Computed values

With DD-RSH-CAM, we obtain for a Fe interstitial in zincblende zinc monoselenide [#216] (remark: a lower state may be missing; this method missed its lab check on levels) an E_ZPL (hole capture, initial charge +1) of 2.14 eV, a relaxation energy for hole capture in charge state +1 of 0.45 eV, an emission peak energy for radiative hole capture in charge state +1 of 1.70 eV and a spectral width of the emission at T = 300 K (h⁺ capture, initial q = +1) of 0.37 eV.
With r2SCAN with semicore states, we obtain for an O atom (bonded to 1 In and 2 Ga at 1.85 to 2.06 Å) in amorphous oxide with a metal composition of In:Ga:Zn = 1:2:1 (defect-free, melt-quenched sample 2) (remark: such values missed their lab check; a learned potential made the glass) an oxygen-17 quadrupolar coupling C_Q of 6.07 MHz.
With HSE, we obtain for an Y interstitial in diamond cubic elemental silicon (ground-state structure at each charge state q) (remark: the spin is unsure) a CTL (+2/+1) referenced to the valence band edge, cell volume changed hydrostatically by -1.5% of 0.585 eV, a CTL (+2/+1) referenced to the valence band edge, cell volume changed hydrostatically by +1.5% of 0.630 eV, a defect level (+2/+1) above Ev with -2% biaxial strain in the (001) plane, in the energetically preferred orientation of 0.443 eV, a defect level (+2/+1) above Ev with +2% biaxial strain in the (001) plane, in the energetically preferred orientation of 0.497 eV, an ε(+2/+1) − E_VBM for the lowest-energy orientation under [110] uniaxial stress at -1% strain of 0.520 eV and an ε(+2/+1) − E_VBM for the lowest-energy orientation under [110] uniaxial stress at +1% strain of 0.564 eV.
Calculations on the reaction O-H* + MoF6 → O-MoF5* + HF on amorphous WO3 surface bearing 4.1 OH groups per square nanometer, a model of the native oxide on W metal (in-plane cell area 1.46 nm²) with ωB97M-V//r2SCAN+rVV10 (remark: not checked against measurements; one patch of a glass that a learned potential made) yield a ΔE, separated reactants → separated products of -0.34 eV.
Calculations on the gas-phase reaction CaMe2 → CaMe + Me with ωB97M(2)//PBE0-D3(BJ) (remark: not checked against measurements) yield a BDE at 298 K of 202.3 kJ/mol.
Calculations on an O atom (bonded to 1 In, 1 Ga and 1 Zn; 1.66 Å from the defect) at interstitial H (charge -1; as a hydroxyl; nearest metals Zn at 2.3 Å, Ga at 2.5 Å, Zn at 2.8 Å, Ga at 2.9 Å and Ga at 3.2 Å) in a-InGaZnO4 with r²SCAN (remark: such values missed their lab check; a learned potential made the glass; it may ionize in a larger cell; metals trap two of the electrons, and in HSE06 such forms are almost never as stable as charge +1; includes a lasting rearrangement of the glass) yield an oxygen-17 quadrupolar coupling C_Q of 3.16 MHz and a η (EFG) of 0.43.
Calculations on the gas-phase ion-pair formation e⁻ + CF3CH=CHF → CF3⁻ + CHF=CH⁺ (rearranged) + e⁻ (parent molecule: (E)-1,3,3,3-tetrafluoropropene) with ωB97M-V//ωB97X-D3(BJ) (remark: not checked against measurements) yield a thermochemical threshold at 0 K of 11.53 eV.
With RPBE//r2SCAN+rVV10, we obtain for the etch step *CoCl + *Cl → CoCl2(g) (the Co is an adatom, and takes Cl from the terrace) on Co(0001) bearing 7.1 terrace Cl per nm² (0.84 nm² slab cell) (remark: not checked against measurements; the product is barely a minimum) an activation energy of the reverse reaction, measured from the adsorbed products of 0.00 eV.
Calculations on the Σ29 (520)[001] symmetric tilt grain boundary in diamond-cubic C with r²SCAN (remark: not checked against measurements) yield a W_sep of 8.13 J m⁻².
With B3LYP-D4/C-PCM with no outer waters, we obtain for the [Co(C2H4NO2)(H2O)4]⁺ cation in water (octahedral, quartet, ligand bound by 1 amine N and 1 carboxyl O; ligand, in any protonation state: glycinate) an oxygen–hydrogen bond length for the most positive hydrogen of 0.971 Å, a zero-point energy of 440.0 kJ/mol and a CN_Co of 6.
With ωB97M-V/SMD//B3LYP-D4, we obtain for the aqueous cleavage of the Si-N bond of Si(NH2)3-N(SiH3)2 (a cluster model of silicon nitride) by water (helped by H2PO4⁻) (3 further explicit waters, etchant at 1 mol/L, associative path) (remark: this method missed its lab check; probably overstates the barrier, as another protonated group would leave first; a lower path may exist; ωB97M-V's Si-N barriers are far below those from measured etch rates) an overall free-energy barrier ΔG‡ (25 °C, largest climb from the reactants or any earlier minimum, even an off-pathway one) of 123.5 kJ/mol, a lg(k/s⁻¹) per bond from Eyring theory at 25 °C and c(etchant) = 1 mol/L of -8.8 and a log k2 (Eyring, per bond, k2 in M⁻¹ s⁻¹, 25 °C, infinite dilution) of 3.9.
With ωB97M-V without VV10//ωB97X-D3(BJ), we obtain for gaseous ZnMe(NC4H8) (name: methyl(pyrrolidino)zinc) (remark: not checked against measurements) an average static electronic dipole polarizability of 14.2 Å³.
With ωB97M-V//ωB97X-D3(BJ), we obtain for gaseous OsO2Cl2 (name: dichlorodioxoosmium) (remark: not checked against measurements; unsure, as CCSD(T) disagrees) a vertical photodetachment energy of the anion of 3.28 eV.
With r2SCAN+rVV10, we obtain for an unsupported 4-cation-layer slab model of the rutile (P42/mnm) TiO2 (110) surface (2×1 surface unit cell, area 38 Å², HF adsorbed on both sides, 2 on each) (remark: not checked against measurements; sensitive to the arrangement of H; the k-mesh can miss a band edge) a depth of the bulk conduction band minimum below the mean vacuum level of the two faces of 5.00 eV.
Calculations on a Ga atom (bonded to 5 O; 2.79 Å from the defect) at interstitial H (charge +1; as a hydroxyl; nearest metals In at 2.6 Å, Ga at 2.6 Å, In at 2.7 Å, Ga at 2.8 Å and In at 2.8 Å) in amorphous oxide with a metal composition of In:Ga:Zn = 2:1:1 with r²SCAN (remark: such values missed their lab check; a learned potential made the glass) yield a quadrupole interaction constant C_Q of the ⁷¹Ga nucleus of 12.1 MHz and a η (EFG) of 0.42.
With transition-state theory on ωB97M-V//r2SCAN+rVV10, we obtain for butanal adsorbed on a-Al2O3 with a surface OH coverage of 7.2 per nm² (lateral cell area 1.11 nm², under 10 Pa of gas) (remark: not checked against measurements; includes a surface proton's move; one patch of a glass that a learned potential made; the slab has a lower form) a lg θeq for molecular adsorption at 250 °C, with no reactions considered of -3.1.
Calculations on interstitial Cl in NiSi [Pnma] (most stable site, Cl takes a site of Si and pushes that atom out, Cl next to 6 Ni and 3 Si, one Si atom moved from its own site to a site of Ni, host Ni displaced off the lattice sites) with r²SCAN yield a Cl vibrational energy ħω (lowest of three modes, frozen host lattice) of 20 meV, a Cl vibrational energy ħω (middle of three modes, frozen host lattice) of 21 meV and an energy of the highest of the three local vibrational modes of Cl in a frozen host lattice of 26 meV.
With r2SCAN+rVV10, we obtain for CH2 on Se's site in free-standing monolayer 2H-WSe2 (remark: such values missed their lab check) a charge-state transition level (0/-) referenced to the VBM of 1.95 eV, a charge-state transition level (0/-) under the CBM of -0.25 eV and a Fermi-level position of the 0/-1 charge-state transition, with the vacuum level as zero of -3.40 eV.
Calculations on Pd substituting for Pt at an intrinsic stacking fault (ISF) on (111) in Pt (platinum) [#225] with r²SCAN yield a palladium Bader net charge at the nearest site to the fault plane of 0.17 e, a distance between palladium and its closest atom, for Pd on the site nearest the fault plane of 2.787 Å, a Bader charge of Pd far from the fault of 0.17 e, a nearest-neighbor distance of Pd far from the fault of 2.784 Å and a defect relaxation volume away from the fault, in the bulk-like region of -0.5 Å³.
With B2GP-PLYP-D3(BJ)//ωB97X-D3(BJ), we obtain for gaseous Fe(acac)2⁻ (quartet, anion of: bis(acetylacetonato)iron) an E(sextet) − E(quartet) of 0.11 eV.
With optB88-vdW//rev-vdW-DF2, we obtain for the reaction cyclo[CH2CH2CH2CHCHCH]* → chd* + H* on Al-terminated Al3Ti(110) (chd: 1,3-cyclohexadiene) (remark: not checked against measurements) a reaction energy at infinite separation of the adsorbed species of 0.66 eV.
Calculations on the reactant complex of the gas-phase abstraction Ru(C6H6)(chd) + OH → Ru(cyclo[CH2CHCHCHCHCH])(C6H6) + H2O (doublet; chd: 1,3-cyclohexadiene) with ωB97X-D3(BJ) yield an entropy minus the summed entropies of the isolated reactants, all at 1 bar and 298 K of -148.0 J/(mol K), a Ru–O distance for the extra bond between the two reactants of 1.94 Å, a Ru-O Mayer bond order (extra bond between the reactants) of 0.89, a sum of Hirshfeld charges on the atoms of the first reactant of 0.32 e and a net spin population (α − β) on the first reactant moiety of 0.85.
Calculations on the reaction 6 Al(CH3CH(CH2)CH3)3(g) + Ru(dmbd)(CO)3(g) → RuAl6(s) + dmbd(g) + 9 CH3CH(CH3)CH3(g) + 9 CH3C(CH2)CH3(g) + 3 CO(g) (dmbd: 2,3-dimethylbutadiene) with ωB97M(2) with measured sublimation enthalpies and rev-vdW-DF2's formation energy of the solid (remark: the same calculation in ωB97M-V missed its lab check) yield an enthalpy change of the reaction at 298 K of 0.81 eV.
Calculations on V_Si on Si-terminated C49-HfSi2(021) (unreconstructed) with r2SCAN + transition-state theory with r2SCAN vibrations (remark: this method missed its lab check on pure metals' adatoms; another, rearranged cut of this plane is lower; this ideal face wouldn't be stable in equilibrium) yield a lg D_defect (D in cm²/s, 300 °C, along [100]) of -10.4, a log10 [δ_sD_s (cm³/s)] along [100], 100 °C, stoichiometric compound of -31.0, a log10 [δ_sD_s (cm³/s)] along [100], 300 °C, stoichiometric compound of -23.6 and a log10 [δ_sD_s (cm³/s)] along [100], 400 °C, stoichiometric compound of -21.5.